Simulation summary

When rhombohedral B5P3As2 (R3m) (+3% uniaxial strain along [0001]) is calculated with DFT-PBEsol, the energy relative to the unstrained cell is 12.37 meV/atom and the uniaxial stress, positive in tension is 10.56 GPa. When tetragonal ZrPdAuIn (P4mm) (on the lattice of ZrNiAuIn) is calculated with DFT (LDA), the density of states within about 0.2 eV of the Fermi level is 0.549 states/eV per atom and the mean Fermi velocity is 4.562 10⁵ m/s. When simple cubic Sb is calculated with DFT (LDA) (remark: doubtful), the density of states within about 0.2 eV of the Fermi level is 0.470 states/eV per atom. When MnCoSb4 (P2/m) (+1% uniaxial strain along [100]) is calculated with DFT-PBEsol, the longest distance from Mn to its first shell of neighbours is 2.610 Å and the mean transverse strain is -0.430 %. We ran PET-OMAD-S (machine-learned potential) on rhombohedral Nb3WMo3 (R3m) (+1% biaxial strain in the (0001) plane) and found that its energy relative to the unstrained cell is 3.392 meV/atom and its mean in-plane stress, positive in tension is 3.227 GPa. We ran SevenNet-l3i5 (machine-learned potential) on orthorhombic TiCr2NbO8 (Cmmm) (at 4 GPa) and found that its volume is 10.7 Å³ per atom. We ran MACE-MPA-0 (machine-learned potential) on monoclinic LiAgFeTe2 (C2/m) (at 3 GPa) (remark: not the ground state) and found that its volume is 24.2 Å³ per atom. We ran DFT-PBEsol on orthorhombic LuMnCo (Imma) (on the lattice of ScMnCo) and found that its mean distance to the nearest neighbour is 2.478 Å and its mean distance from the Lu site to its 16 nearest neighbours is 2.861 Å. When rhombohedral YAlO3 (R-3c) is calculated with DFT-PBEsol, the hole mass (harmonic mean over directions) is 0.928 m_e. When cubic In2Si2O7 (Fd-3m) (at 6 GPa) is calculated with DFT-r2SCAN, the hole mass (harmonic mean over directions) is 1.599 m_e. We ran DFT-PBEsol on Sr2ZrTiO6 (Pmm2) and found that its calculated smallest direct gap is 2.821 eV. We ran PBE+D3(BJ) on W4S5Se3 (Cm) and found that its hole mass (harmonic mean over directions) is 0.703 m_e. When trigonal ordered CdS0.25Se0.5Te0.25 (P3m1) is calculated with SevenNet-0 (machine-learned potential), the shear modulus (Hill average) is 11.39 GPa, the Young's modulus (Hill average) is 31.30 GPa, the elastic constant C11 is 56.43 GPa, the elastic constant C12 is 35.44 GPa, the elastic constant C13 is 31.64 GPa and the elastic constant C33 is 65.04 GPa. When GaN (hexagonal, P63mc) at ambient pressure is measured, the band gap is 3.44 eV (298 K). We ran DFT-r2SCAN on wurtzite GaN (P63mc) (at 8 GPa) and found that its calculated band gap is 2.81 eV. When K3P (P63/mmc) is calculated with DFT (LDA), the elastic constant C33 is 44.68 GPa, the elastic constant C44 is 7.05 GPa, the Poisson's ratio (Hill average) is 0.292, the longitudinal speed of sound in a polycrystal is 4.132 km/s, the transverse speed of sound in a polycrystal is 2.239 km/s and the elastic Debye temperature is 235.0 K. We ran PET-OMat-S (machine-learned potential) on tetragonal LiPSe2 (P4/mmm) (remark: without LO-TO splitting) and found that its top optical phonon is 344 cm⁻¹. We ran PET-OMat-S (machine-learned potential) on Ta3Mo2CrN6 (C2/m) and found that its bulk modulus is 324 GPa. We ran GFN1-xTB (tight binding) on monoclinic ordered Si0.875Ge0.125 (Cm) and found that its volume is 22.3 Å³ per atom. We ran DFT-PBEsol on monoclinic ordered RuGe0.5Si0.5 (P21/m) and found that its density is 9.052 g/cm³, its mean distance to the nearest neighbour is 2.446 Å, its lattice constant a is 5.819 Å, its lattice constant b is 2.980 Å, its lattice constant c is 6.410 Å and its β of the conventional cell is 90.58 °. When ThZr2O6 (C2/m) (on the lattice of ThTi2O6) is calculated with DFT-HSE06, the calculated smallest direct gap is 6.377 eV. We ran GW (G₀W₀@PBE) on cubic SrH2 (Fm-3m) and found that its calculated band gap is 2.77 eV. We ran DFT-r2SCAN on orthorhombic TaMoIrCo5 (Amm2) (+2% biaxial strain in the (001) plane) (remark: doubtful) and found that its calculated band gap is 0.00 eV. When rhombohedral ordered Cs0.5Na0.5F (R-3m) (+0.5% biaxial strain in the (0001) plane) is calculated with DFT-PBE, the lowest optical phonon at the zone centre (negative if imaginary) is 68.10 cm⁻¹, the mean electronic relative permittivity is 2.229, the long-wavelength refractive index (mean over directions) is 1.493 and the birefringence (extraordinary less ordinary index) is -0.024. When hexagonal PdNiP (P-62m) is calculated with DFT-PBEsol, the lattice constant a is 5.956 Å, the lattice constant c is 3.588 Å, the density is 8.860 g/cm³ and the mean distance to the nearest neighbour is 2.321 Å. We ran SevenNet-l3i5+D3(BJ) (machine-learned potential) on AuAsP2Se7 (C2) and found that its bulk modulus is 27 GPa. We ran DFT-r2SCAN on δ-ZrH2 (Fm-3m) and found that its lowest optical phonon at the zone centre (negative if imaginary) is 1037 cm⁻¹. When monoclinic CaCdCl4 (C2/m) is calculated with HSEsol, the calculated band gap is 5.08 eV. When monoclinic MoTiSe3Te (P21/m) (-0.5% uniaxial strain along [100]) is calculated with DFT (LDA), the volume is 21.0 Å³ per atom. When hexagonal LaYH6O6 (P-6) is calculated with LAK, the mean electron mass is 0.61 electron masses. We ran revPBE on a two-dimensional structure of VSn2S6 and found that its net moment is 0.11 μB per atom. We ran HSE03 on a two-dimensional structure of ZrSnSSe3 (+3.6% uniaxial strain along a shortest lattice vector) and found that its ionization potential is 6.43 eV. When rhombohedral Al5N2PAs2 (R3m) (-2.4% uniaxial strain along [0001]) is calculated with DFT-PBE, the volume is 17.2 Å³ per atom.